{"formula": "amorphous SiO2 surface with OSiMe3 and OH coverages of 2.1 and 2.1 nm⁻², respectively", "case": "etch step (*O)3Si(OSi(CH3)3) + HF(g) + HF(g) → (*O)3SiF + HF(g) + Si(CH3)3(OH)(g) (HF replacing OSi(CH3)3, with a second HF as the proton's relay), at the Si that starts bonded to O at 1.59, O at 1.61, O at 1.65 and O at 1.65 Å, whose 1.59 Å bond breaks, 1.45 nm² cell", "xc": "r²SCAN+rVV10", "remark": "this method missed its lab check on barriers; one patch of a glass that a learned potential made; one site of one small amorphous model", "activation barrier (from the adsorbed state) [eV]": 0.79, "transition-state energy (relative to the separated reactants) [eV]": -0.22, "overall barrier (largest rise from any state to a later one, desorption included) [eV]": 1.11}
{"formula": "RuAl(110) with 4.0 Cl per nm² on its terrace", "case": "etch step *RuCl2 + *Cl → RuCl3(g) (the Ru is an adatom, and takes Cl from the terrace), 1.00 nm² cell", "xc": "RPBE//r²SCAN+rVV10", "remark": "not checked against measurements; its electronic state is in doubt; r2SCAN+rVV10's magnetism here may be an artefact", "activation barrier [eV]": 0.84, "reverse barrier (from an intermediate) [eV]": 0.19}
{"formula": "H-terminated Ge(111)", "case": "reaction SnCl2(g) + H* → SnHCl2* (insertion in a surface bond) at a surface Ge atom, 1.25 nm² cell", "xc": "HSE06-D3(BJ)//r²SCAN+rVV10 with a CCSD(T) cluster correction", "remark": "not checked against measurements", "activation barrier (from the adsorbed state) [eV]": 1.44, "transition-state energy (relative to the separated reactants) [eV]": 0.85, "reverse barrier [eV]": 1.58, "overall barrier (largest rise from any state to a later one) [eV]": 1.44}
{"formula": "amorphous phase of SnO2", "case": "reaction Sn-O + NH3 → Sn-NH2 + H-O of one molecule with one Sn-O bond, at one 2.01 Å bond picked for a low transition state, with the attacked Sn bonded to 6 O, and the leaving O to 3 Sn at angles of 132° and 138° to the bond", "xc": "rev-vdW-DF2 on r²SCAN+rVV10 geometries", "remark": "barely checked against measurements; a learned potential made the glass; other bonds change too; probably about 0.2 eV too low, to judge by coupled cluster on molecules; the search is unsure in glasses with a metal; includes the molecule's move from another atom, where it may react more easily; the attacked bond doesn't fully break", "activation barrier (from the molecule's lowest state beside the bond) [eV]": 0.50}
{"formula": "Re(0001) clean surface", "case": "reaction SiH4 → SiH3* + H* (dissociative adsorption), 1.05 nm² cell", "xc": "RPBE//r²SCAN+rVV10", "remark": "r2SCAN+rVV10 missed its lab check on barriers", "activation barrier (from the adsorbed state) [eV]": 0.06, "transition-state energy (relative to the separated reactants) [eV]": -1.88, "reverse barrier [eV]": 0.26}
{"formula": "LaF3(0001) surface", "case": "ligand transfer F* + Al(CH3)3 → CH3* + AlF(CH3)2, which hands CH3 to a top La atom (originally bonded to 9 F; already with 1 CH3 in place of as many F), 1.33 nm² cell", "xc": "HSE06-D3(BJ)//r²SCAN+rVV10", "remark": "r2SCAN+rVV10 missed its lab check on barriers; a higher saddle may lie on the way; a lower path may exist", "activation barrier (from the adsorbed state) [eV]": 1.69, "transition-state energy (relative to the separated reactants) [eV]": 0.11, "reverse barrier (from the adsorbed products) [eV]": 0.41}
{"formula": "Cu(100) clean surface", "case": "reaction N2H4 → NH2* + NH2* (dissociative adsorption), 1.01 nm² cell", "xc": "rev-vdW-DF2//r²SCAN+rVV10", "remark": "r2SCAN+rVV10 missed its lab check on barriers", "activation barrier (from the adsorbed state) [eV]": 0.80, "transition-state energy (relative to the separated reactants) [eV]": -0.18, "reverse barrier [eV]": 2.14}
{"formula": "a-InGaZnO4 at a surface coverage of 6.9 OH/nm²", "case": "reaction O-H* + SnCl4 → O-SnCl3* + HCl (first ligand exchange), 1.16 nm² cell", "xc": "r²SCAN+rVV10", "remark": "this method missed its lab check on barriers; a higher saddle may lie on the way; no saddle was found; one patch of a glass that a learned potential made; other bonds change too", "activation barrier (from the adsorbed state) [eV]": 1.39}
{"formula": "hydroxylated α-Al2O3(1-102), with 4.1 terminal OH and 4.1 bridging OH per nm²", "case": "etch step *Al + *OH + HF(g) + NH3(g) → *Al-F + H2O(g) + NH3(g) (HF turning OH into H2O, with NH3 as the proton's relay), 1.22 nm² cell", "xc": "rev-vdW-DF2//r²SCAN+rVV10", "remark": "not checked against measurements; a barrierless path may exist; a higher saddle may lie on the way; the saddle covers only a later part of the step", "activation barrier (from the start of the path) [eV]": 0.50, "transition-state energy (relative to the separated reactants) [eV]": -2.29}
{"formula": "bare (10-10) face of hexagonal wurtzite ZnO", "case": "ligand transfer O* + SOBr2 → O-SOBr* + Br*, which hands Br to a top Zn atom (originally bonded to 3 O), 1.34 nm² cell", "xc": "r²SCAN+rVV10", "remark": "not checked against measurements; a higher saddle may lie on the way; a lower path may exist; other bonds change too; the saddle covers only a later part of the step", "activation barrier (from the start of the path) [eV]": 0.08, "transition-state energy (relative to the separated reactants) [eV]": -3.11}
{"formula": "clean (010) facet of α-MoO3", "case": "ligand transfer O* + SOBr2 → O-SOBr* + Br*, which hands Br to a top Mo atom (originally bonded to 6 O), 1.29 nm² cell", "xc": "HSE06-D3(BJ)//r²SCAN+rVV10", "remark": "not checked against measurements; a higher saddle may lie on the way; a lower path may exist; the slab may be too thin", "activation barrier (from the adsorbed state) [eV]": 1.65, "transition-state energy (relative to the separated reactants) [eV]": 1.20, "reverse barrier [eV]": 0.44, "overall barrier (largest rise from any state to a later one) [eV]": 1.65}
{"formula": "AlN(10-10) with each surface Al terminated by one F and each surface N by one H", "case": "etch step *Al + *NH2 + HBr(g) → *Al-Br + NH3(g) (HBr turning NH2 into NH3; once the site has reacted with 1 HBr), 0.93 nm² cell", "xc": "RPBE//r²SCAN+rVV10", "remark": "not checked against measurements; a higher saddle may lie on the way; a lower path may exist; includes the relief of any strain from the step before; the reference surface relaxed to a lower form; the saddle covers only a later part of the step", "activation barrier (from the adsorbed state) [eV]": 3.20, "transition-state energy (relative to the separated reactants) [eV]": 3.26}
{"formula": "LiF(100) surface", "case": "ligand transfer F* + SiCl4 → Cl* + SiFCl3, which hands Cl to a top Li atom (originally bonded to 5 F), 1.18 nm² cell", "xc": "ωB97M-V//r²SCAN+rVV10", "remark": "r2SCAN+rVV10 missed its lab check on barriers; a higher saddle may lie on the way; a lower path may exist; the saddle covers only a later part of the step", "activation barrier (from the adsorbed state) [eV]": 0.98, "transition-state energy (relative to the separated reactants) [eV]": 0.59, "overall barrier (largest rise from any state to a later one, desorption included) [eV]": 0.98}
{"formula": "diamond(100)-(2×1), with one F on each dimer atom", "case": "etch step (*C)2CF2 + H(g) → (*C)CHF2 + *C• (H• breaking the C-C back bond; once the site has reacted with 1 F2), 1.01 nm² cell", "xc": "rev-vdW-DF2//r²SCAN+rVV10", "remark": "r2SCAN+rVV10 missed its lab check on barriers; semilocal DFT tends to lower or remove radicals' barriers", "activation barrier (from the adsorbed state) [eV]": 1.35, "transition-state energy (relative to the separated reactants) [eV]": 1.30, "reverse barrier [eV]": 3.35, "overall barrier (largest rise from any state to a later one) [eV]": 1.35}
{"formula": "(110) face of rutile TiO2 without adsorbates", "case": "etch step *OH + *OH → *O + H2O(g) (H2O forming from OH and a neighbouring OH; once the site has reacted with 2 HCl), 1.15 nm² cell", "xc": "RPBE//r²SCAN+rVV10", "remark": "not checked against measurements; sensitive to the slab's thickness; the initial surface may have a lower form", "activation barrier [eV]": 1.15, "reverse barrier (from the adsorbed products) [eV]": 0.88}
{"formula": "amorphous-phase AlOF", "case": "ligand transfer F* + B(CH3)3 → CH3* + BF(CH3)2, which hands CH3 to a top Al atom (originally bonded to 4 F and 2 O), 1.39 nm² cell", "xc": "r²SCAN+rVV10", "remark": "this method missed its lab check on barriers; one site of one small amorphous model; the starting site has a lower form", "activation barrier (from the adsorbed state) [eV]": 1.49, "transition-state energy (relative to the separated reactants) [eV]": 0.99, "reverse barrier (from the adsorbed products) [eV]": 0.13}
{"formula": "amorphous phase of GeSe", "case": "reaction Ge-Ge + H2S → Ge-SH + H-Ge of one molecule with one Ge-Ge bond, at one 2.72 Å bond picked as typical, with the attacked Ge bonded to 2 Se and 1 Ge, and the leaving Ge to 2 Se and 2 Ge at angles of 114°, 115° and 127° to the bond", "xc": "r²SCAN+rVV10", "remark": "barely checked against measurements; a learned potential made the glass; other bonds change too; probably about 0.2 eV too low, to judge by coupled cluster on molecules", "activation barrier (from the molecule's lowest state beside the bond) [eV]": 0.29}
{"formula": "amorphous Si2N2O with 1.7 NH2, 3.4 OH and 3.4 NH per nm²", "case": "etch step (*NH)2(*O)Si(OH) + HCl(g) → (*NH)2SiCl(OH) + *OH (HCl breaking the Si-O back bond), at the Si that starts bonded to O at 1.62, O at 1.66, N at 1.70 and N at 1.73 Å, whose 1.66 Å bond breaks, 1.18 nm² cell", "xc": "r²SCAN+rVV10", "remark": "this method missed its lab check on barriers; a higher saddle may lie on the way; a proton is already shared or passed in the adsorbed state; its edge-sharing tetrahedra may be unusually reactive; one patch of a glass that a learned potential made; one site of one small amorphous model; the saddle covers only a later part of the step; the surface is metastable, as it has a lower form", "activation barrier (from the adsorbed state) [eV]": 1.79}
{"formula": "β-Si3N4(0001) with surface densities of 6.0 NH2/nm² and 6.0 NH/nm²", "case": "etch step (*N)2(*NH)SiF + HF(g) + NH3(g) → (*N)(*NH)SiF2 + *NH + NH3(g) (HF breaking the Si-N back bond (to *N), with NH3 as the proton's relay), 1.50 nm² cell", "xc": "r²SCAN+rVV10", "remark": "this method missed its lab check on barriers; a higher saddle may lie on the way; the saddle covers only a later part of the step", "activation barrier (from the adsorbed state) [eV]": 1.25, "transition-state energy (relative to the separated reactants) [eV]": 0.00}
{"formula": "a-Si:H (10% H, H12Si108 cell)", "case": "reaction Si-H + HCl → Si-Cl + H2 of one molecule with one Si-H bond, at one 1.49 Å bond picked for a low transition state, with the attacked Si bonded to H at 1.49, Si at 2.34, Si at 2.36 and Si at 2.37 Å, and the leaving H to 1 Si", "xc": "r²SCAN+rVV10", "remark": "barely checked against measurements; a learned potential made the glass; other bonds change too; probably about 0.2 eV too low, to judge by coupled cluster on molecules; the highest of 3 saddles; a higher saddle may lie on the way", "activation barrier (from the molecule's lowest state beside the bond) [eV]": 1.23}
{"formula": "porous organosilicate glass (SiCOH) with two methyl groups to three Si (modelled as Si27C18O45H54)", "case": "reaction Si-CH3 + CH3OH → Si-OCH3 + CH4 of one molecule with one Si-CH3 bond, at the bond with the lowest transition state found", "xc": "r²SCAN+rVV10", "remark": "barely checked against measurements; the glass is a bond-switching model; probably about 0.2 eV too low, to judge by coupled cluster on molecules", "activation barrier (from the molecule's lowest state beside the bond) [eV]": 2.04}
{"formula": "adsorbate-free In0.5Ga0.5As(110)", "case": "etch step NF3(g) → F (on 1 In) + NF2 (on 1 As) (NF3 breaking its N-F bond), 1.46 nm² cell", "xc": "rev-vdW-DF2//r²SCAN+rVV10", "remark": "not checked against measurements; the alloy is an ordered stand-in", "activation barrier (from the adsorbed state) [eV]": 0.04, "transition-state energy (relative to the separated reactants) [eV]": -0.11, "reverse barrier [eV]": 1.67, "overall barrier (largest rise from any state to a later one) [eV]": 0.04}
{"formula": "hydroxylated MgO(111), with 13.1 bridging OH per nm²", "case": "etch step *Mg + *OH + HCl(g) + H2O(g) → *Mg-Cl + H2O(g) + H2O(g) (HCl turning OH into H2O, with H2O as the proton's relay), 0.91 nm² cell", "xc": "HSE06-D3(BJ)//r²SCAN+rVV10", "remark": "not checked against measurements; a higher saddle may lie on the way; a lower path may exist; the saddle covers only a later part of the step; the saddle may be that of another motion", "activation barrier (from an intermediate) [eV]": 0.87, "transition-state energy (relative to the separated reactants) [eV]": -1.02, "overall barrier (largest rise from any state to a later one, desorption included) [eV]": 1.34}
{"formula": "otherwise uncovered (110) surface of GaAs", "case": "reaction CH3* → CH2* + H* (decomposition of an adsorbed fragment; the group's H moves to a surface Ga atom that is two bonds from its site, and its C atom bonds to a surface As atom that is bonded to its site) at two bonded surface atoms (Ga-CH3 and As-H), 1.35 nm² cell", "xc": "rev-vdW-DF2//r²SCAN+rVV10", "remark": "r2SCAN+rVV10 missed its lab check on barriers", "activation barrier [eV]": 3.06, "reverse barrier [eV]": 1.75}
{"formula": "otherwise H-covered Ge(110)", "case": "reaction F* + H* → HF(g) (recombinative desorption) at two bonded surface atoms (Ge-F and Sn-H), 1.36 nm² cell", "xc": "r²SCAN+rVV10", "remark": "this method missed its lab check on barriers", "activation barrier [eV]": 1.95, "reverse barrier (from the adsorbed products) [eV]": 0.91}
{"formula": "hydrogen-passivated Si(100)-2×1 surface with one hydrogen atom on each dimer atom", "case": "etch step (*Si)2SiI2 → the surface without it + SiI2(g) (SiI2 leaving; once the site has reacted with 1 HI), 1.18 nm² cell", "xc": "r²SCAN+rVV10", "remark": "this method missed its lab check on barriers; no saddle was found", "activation barrier [eV]": 3.14}
{"formula": "hydroxylated bixbyite In2O3(111) surface with a bridging OH density of 3.4 nm⁻²", "case": "reaction O-H* + In(EtCp) → O-In* + EtCpH (first ligand exchange), 1.78 nm² cell", "xc": "rev-vdW-DF2//r²SCAN+rVV10", "remark": "r2SCAN+rVV10 missed its lab check on barriers; a higher saddle may lie on the way", "activation barrier (from the adsorbed state) [eV]": 1.53, "transition-state energy (relative to the separated reactants) [eV]": -0.23, "reverse barrier (from the adsorbed products) [eV]": 0.14, "overall barrier (largest rise from any state to a later one, desorption included) [eV]": 1.93}
{"formula": "GaN(0001), with three F for every four top Ga atoms", "case": "ligand transfer F* + TiCl4 → Cl* + TiFCl3, which hands Cl to a top Ga atom (originally bonded to 3 N and 3 F), 1.40 nm² cell", "xc": "RPBE//r²SCAN+rVV10", "remark": "r2SCAN+rVV10 missed its lab check on barriers; a higher saddle may lie on the way; a lower path may exist; other bonds change too; the polar slab has an unscreened field; the saddle may be that of another motion", "activation barrier (from the adsorbed state) [eV]": 0.24, "transition-state energy (relative to the separated reactants) [eV]": -0.29, "reverse barrier (from the adsorbed products) [eV]": 0.21}
{"formula": "amorphous silicon nitride with excess silicon and 13 at.% incorporated H (SiN:H, simulated as Si52N56H16)", "case": "reaction Si-H + H2 → Si-H + H2 of one molecule with one Si-H bond, at the bond with the lowest transition state found", "xc": "PBE0-D3(BJ) on r²SCAN+rVV10 geometries", "remark": "barely checked against measurements; the glass is a bond-switching model; probably about 0.2 eV too low, to judge by coupled cluster on molecules", "activation barrier (from the molecule's lowest state beside the bond) [eV]": 1.92}
{"formula": "clean β2(2×4)-reconstructed InAs(001)", "case": "reaction H2(g) → H* + H* (dissociative adsorption) at the two atoms of one dimer (bare As and bare As), the dimer is a top one, 2.96 nm² cell", "xc": "r²SCAN+rVV10", "remark": "this method missed its lab check on barriers", "activation barrier (from the adsorbed state) [eV]": 2.30, "transition-state energy (relative to the separated reactants) [eV]": 2.21, "reverse barrier [eV]": 1.44, "overall barrier (largest rise from any state to a later one) [eV]": 2.30}
{"formula": "sixfold-coordinated site on GaF3(01-12)", "case": "ligand transfer F* + SiHCl(CH3)2 → Cl* + SiHF(CH3)2, which hands Cl to a top Ga atom (originally bonded to 6 F), 2.01 nm² cell", "xc": "ωB97M-V//r²SCAN+rVV10", "remark": "r2SCAN+rVV10 missed its lab check on barriers; a lower path may exist", "activation barrier (from the adsorbed state) [eV]": 0.84, "transition-state energy (relative to the separated reactants) [eV]": -0.27, "reverse barrier (from the adsorbed products) [eV]": 1.70}
{"formula": "amorphous HfO2 with 6.7×10¹⁴ F atoms/cm²", "case": "ligand transfer F* + SiCl3(CH3) → Cl* + SiFCl2(CH3), which hands Cl to a top Hf atom (originally bonded to 5 F and 1 O), 1.19 nm² cell", "xc": "ωB97M-V//r²SCAN+rVV10", "remark": "r2SCAN+rVV10 missed its lab check on barriers; one patch of a glass that a learned potential made; the barrier may be largely the molecule's release from another site; the surface is metastable, as it has a lower form", "activation barrier (from the adsorbed state) [eV]": 0.85, "transition-state energy (relative to the separated reactants) [eV]": 0.05, "reverse barrier (from the adsorbed products) [eV]": 0.88, "overall barrier (largest rise from any state to a later one, desorption included) [eV]": 0.85}